## a single Ru adatom on Mo(110) with Zn in a quarter of its top layer
r²SCAN+rVV10 results
remark: the added element's arrangement is assumed
energy change when the adatom swaps with a surface atom: -0.779 eV

## Cu adatom on Rh(110)
PBEsol results
energy change when the adatom swaps with a surface atom: 0.479 eV

## a single Mo adatom on Ti(0001) under 1.5% of biaxial tension
PBEsol results
remark: functionals disagree on its spin
energy change when the adatom swaps with a surface atom: -0.961 eV

## single adatom of Ru on Cu(100) with one quarter of its top-layer sites taken by Cr
PBEsol results
remark: a lower site may have been missed; functionals disagree on its spin; the added element's arrangement is assumed
energy change when the adatom swaps with a surface atom: -0.221 eV